At the r²SCAN molecular dynamics level, one impact of a neutral 25 eV Kr atom on amorphous SiO2 slab bearing 1.4 free OH groups per square nanometer (impacting along the normal, with in-plane distances of 0.34 Å from O (0.6 Å below the surface top) and 1.46 Å from Si (1.2 Å below the surface top), at 0 K) (remark: the total energy wasn't well conserved; one trajectory, not a mean; a learned potential made the glass) shows a kinetic energy of the atoms that stay (at the run's end, after 600 fs) of 5.42 eV, a gain in potential energy (at the run's end, after 600 fs) of 2.95 eV and an energy carried off by the damping that stands for the surrounding solid (at the run's end, after 600 fs) of 17.77 eV.
At the r2SCAN level, ruthenium volume diffusion in crystalline fcc copper (remark: this method missed its lab check) shows a migration barrier of the pair of substitutional Ru and a vacancy on Cu sites of 1.26 eV.
At the r2SCAN level, an excess W atom in non-crystalline Si4O5N2 (q = 0 e, averaged over the simulation cells) (remark: a learned potential made the glass; an electronic state is unsure) shows a Bader charge of W (at the transition state of migration) of 0.47 e, a net spin moment (at the transition state of migration) of 4 μB, a distance from W to its nearest atom (at the transition state of migration) of 2.20 Å and a strain energy of the glass (at the transition state of migration) of 1.84 eV.
According to HSE06 on r²SCAN geometries, an O atom (bonded to 2 In and 2 Ga at 1.90 to 2.45 Å) in amorphous In-Ga oxide (In:Ga = 2:1) (defect-free, quenched sample 6) (remark: such values missed their lab check; a learned potential made the glass; the sign means little, as η is near 1) has a quadrupole coupling C_Q of ¹⁷O of 2.58 MHz.
At the ωB97X-D3(BJ) level, the transition state of the gas-phase protolysis MoO2(acac)2 + HCl → MoO2(acac)Cl + Hacac (singlet path; Hacac: acetylacetone (enol), acac: acetylacetonate) shows a Mo-O distance (breaking bond) of 1.92 Å, a Mo-O Mayer bond order (breaking bond) of 0.77, a H-Cl distance (breaking bond) of 1.31 Å, a H-Cl Mayer bond order (breaking bond) of 0.91, a Mo-Cl distance (forming bond) of 3.88 Å and a Mo-Cl Mayer bond order (forming bond) of 0.06.
At the PBEsol level, polar orthorhombic (Pca21) ZrO2 with Al on 12.5% of the cation sites and compensating vacancies on 3.12% of the O sites ((111) film at +2% biaxial strain, one quasi-random Zr28Al4O62 cell) (remark: not checked against measurements; the polar phase is strongly distorted) shows a lattice constant a of 5.245 Å, a lattice constant b of 5.036 Å and a lattice constant c of 5.098 Å.
According to DD-PBE0 on HSE06 geometries, the (V_O–Sc_Hf) defect complex in o-HfO2 in Pca2_1 (charge +2, spin 1/2, on the O site with 3 Hf at a mean 2.10 Å, about C1 symmetry, nucleus: O with 2 Hf at 2.15 to 2.24 Å and 1 Sc at 2.26 Å, with the most spin) (remark: the electron may be partly the host's own) has an isotropic ¹⁷O hyperfine coupling a of -44.8 MHz, an axial ¹⁷O hyperfine coupling b (A∥ = a + 2b) of -118 MHz, a quadrupole coupling eQVzz/h of ¹⁷O of -13.1 MHz and a net spin on the atom (in its Voronoi cell) of 0.780 electrons.
At the PBEsol level, diffusion of the pair of substitutional Ru and a vacancy on Cu sites along the (211) twin boundary in θ-CuAl2 (remark: not checked against measurements; a path might leave an antisite behind; may depend on the cell's width; a lower path may exist) shows a migration barrier (along [01-1]) of 1.83 eV, a migration barrier (in the plane, perpendicular to [01-1]) of 1.83 eV, a migration barrier in the easiest direction minus the bulk's of -0.12 eV and a migration barrier in the easiest direction minus the bulk's, plus the segregation energy of -0.75 eV.
At the rev-vdW-DF2//r²SCAN+rVV10 level, the reaction HCl(g) → HCl(surface, split or whole) on hydroxylated α-Al2O3(1-102), with 4.1 terminal OH and 4.1 bridging OH per nm², after adsorbing 6.6 HCl per nm² (surface unit cell of 1.22 nm²) (remark: not checked against measurements; a rebuilt layer, which a real surface needn't reach; the starting surface has a lower form) shows a mean reaction energy (from zero up to this coverage) of -1.24 eV and a mean reaction energy (from 4.9 per nm² up to this coverage) of -0.30 eV.
At the HSE06 on r²SCAN+rVV10 geometries level, anatase-type TiO2 with S occupying 1 of the O sites in 16 formula units (fully relaxed) (remark: the same calculation in r2SCAN+rVV10 missed its lab check; the rutile cell can't hold a distortion that may lower it; these methods wrongly put other TiO2 phases below rutile) shows an energy relative to the rutile phase of -78.9 meV per formula unit.
According to optB88-vdW//rev-vdW-DF2, the reaction AlH3(N(CH3)3)* → AlH3* + N(CH3)3* on Al-terminated Al3Ti(110) precovered with 15.0 F per nm² (1.4 nm² surface supercell) (remark: the same calculation in rev-vdW-DF2 missed its lab check on clean surfaces' barriers; the surface itself rearranges; counts from the reactant's rearranged layer; may include a further rebuilding of the surface) has an energy of the transition state relative to the gas-phase reactant of 0.32 eV.
According to r2SCAN, an O atom (bonded to 3 Ga; 3.44 Å from the defect) at an O vacancy (charge 0; the missing O was bonded to 3 Ga; nearest metals Ga at 1.6 Å, Ga at 1.8 Å, Ga at 2.1 Å, Ga at 3.1 Å and Ga at 3.3 Å) in a-Ga2O3 (remark: such values missed their lab check; a learned potential made the glass) has a quadrupole coupling C_Q of ¹⁷O of 6.20 MHz and a field-gradient asymmetry η of 0.33.
At the HSE06 level, Ca on Ga's site next to Sc on Ga's site in wurtzite GaN in P63mc (charge 0, spin 1/2, about C1 symmetry, nucleus: Ga with 4 N at 1.92 to 1.96 Å, 1.96 Å from the atom with the most spin, the higher in isotropic coupling's size of 2 such) shows a quadrupole coupling eQVzz/h of ⁶⁹Ga of 21.7 MHz, a field-gradient asymmetry η of 0.26, a net spin on the atom (in its Voronoi cell) of -0.008 electrons, a net s spin on the atom (in its PAW sphere) of -0.005 electrons, a net p spin on the atom (in its PAW sphere) of -0.012 electrons and a net d spin on the atom (in its PAW sphere) of 0.008 electrons.
At the transition-state theory on PBEsol with r²SCAN+rVV10's prefactor level, an isolated Ge adatom on Ag(100) (remark: the same calculation in r2SCAN+rVV10 missed its lab check on barriers; the prefactor is assumed, and may be tenfold off) shows a rate per path of exchange with a surface atom (25 °C) of 240 s⁻¹, a rate per path of exchange with a surface atom (100 °C) of 26000 s⁻¹, a rate per path of exchange with a surface atom (250 °C) of 5.4e+06 s⁻¹ and a rate per path of exchange with a surface atom (400 °C) of 1.1e+08 s⁻¹.
According to r²SCAN+rVV10, 4H-SiC(0001), with one H on each top Si atom, after replacing 12.2 H per nm² by Cl (0.98 nm² cell) (remark: a rebuilt layer, which a real surface needn't reach; on the hexagonally stacked one of this polytype's two terraces) has a number of broken back bonds in the cell of 12.
At the HISS level, an S vacancy near the a-HfO2/monolayer-MoS2 interface (depth 1.5 Å in the MoS2 monolayer from interface 1, 3 Mo neighbours) (remark: one site in one model; the same calculation in HSE06 missed its lab check) shows a transition level above valence band of monolayer MoS2 (+1/0) of 0.22 eV.
At the RPBE on r²SCAN geometries level, vacancy-mediated vanadium diffusion in N3 Nb4 in I4/mmm (substitutional on the Nb site, paired with V_Nb) (remark: the same calculation in r2SCAN missed its lab check) shows an activation energy of diffusion at a fixed vacancy concentration of 3.05 eV.
At the r²SCAN+rVV10 on rescaled rev-vdW-DF2 geometries level, atomic chlorine on Ru(10-10) (chlorine coverage of 1.4 nm⁻², most stable position) (remark: the same calculation in rev-vdW-DF2 missed its lab check on pure metals) shows an adsorption energy (Cl taken from gaseous HCl minus ½ H2, negative if exothermic) of -1.83 eV.
According to HSE06 on r²SCAN geometries, a Ga atom (bonded to 5 O; to 4 O without the defect; 2.61 Å from the defect) at interstitial H (charge +1; as a hydroxyl; nearest metals Ga at 2.5 Å, In at 2.6 Å, Ga at 2.6 Å, In at 2.7 Å and In at 2.8 Å) in non-crystalline In–Ga–Zn oxide with [In]:[Ga]:[Zn] = 3:2:1 (remark: such values missed their lab check; a learned potential made the glass; the sign means little, as η is near 1) has a quadrupole coupling C_Q of ⁷¹Ga of -7.3 MHz.
At the LAK on r²SCAN geometries level, an O atom (bonded to 1 In, 1 Ga and 1 Zn; 3.08 Å from the defect) at an O vacancy (charge +2; the missing O was bonded to 2 In and 1 Ga; nearest metals Ga at 2.3 Å, In at 2.5 Å, Zn at 2.6 Å, In at 2.9 Å and Zn at 3.2 Å) in a-InGaZnO4 cooled at a rate of 3 × 10¹² K/s (remark: such values missed their lab check; a learned potential made the glass; includes a lasting rearrangement of the glass) shows a quadrupole coupling C_Q of ¹⁷O of 3.98 MHz.
At the r²SCAN-D4/SMD//B3LYP-D4 level, the aqueous cleavage of the Si-H bond of Si(SiH3)(OH)2-H (a cluster model of silicon) by HF with H3O⁺ (3 further explicit waters, etchant at 1 mol/L, its parts already together, associative path) (remark: this method missed its lab check) shows a Gibbs energy barrier at 25 °C (largest rise from the reactants or any minimum reached first) of 49.5 kJ/mol and a log10 of the Eyring rate per bond in s⁻¹ (25 °C, 1 mol/L of preassociated etchant) of 4.1.
According to r²SCAN-D4/SMD//B3LYP-D4 with no outer waters, the aqueous conversion of [Cd(C3H4N2)2(H2O)4]²⁺ (octahedral, singlet, ligand bound by 2 ring N, protonated at ring N ×2) to [Cd(C3H4N2)2(H2O)3]²⁺ (trigonal bipyramidal, singlet, ligand bound by 2 ring N, protonated at ring N ×2) (balanced by liquid water; ligand, in any protonation state: pyrazole) (remark: not checked against measurements) has a standard Gibbs energy change at 25 °C of 9.9 kJ/mol.
According to harmonic transition-state theory on optB88-vdW//rev-vdW-DF2, the dissociation step *CCHCHCO → *CHCHC + *CO on the (100) facet of Ir (remark: the same calculation in rev-vdW-DF2 missed its lab check on barriers) has a log10 of the forward rate constant in s⁻¹ (200 °C) of 5.0, a log10 of the forward rate constant in s⁻¹ (300 °C) of 6.5, a log10 of the forward rate constant in s⁻¹ (400 °C) of 7.5 and a log10 of the backward rate constant in s⁻¹ (300 °C, per site at unit coverages) of -1.0.
According to r2SCAN, S on O's site in rutile SnO2 in P42/mnm (net spin 1 μB at charge +5 and 0 μB at charge +4) (remark: one charge is never the lowest (negative U); the same atoms are lower as another defect; it has rearranged away from the named sites; an unsure charge correction; one charge would lose its carrier to a band; from an extrapolated curve; such barriers missed their lab check, and real ones can be far lower) has a classical capture barrier from the configuration-coordinate curves (electron capture at charge +5) of 0.09 eV, a Marcus capture barrier (electron capture at charge +5) of 0.06 eV and a Marcus capture barrier (hole capture at charge +4) of 0.39 eV.